C2Ta3 (No. 167), point defect V_{Ta}⁰ by r2SCAN with the RPA's correction => RPA-corrected vacancy formation energy of the least electronegative element 4.64 eV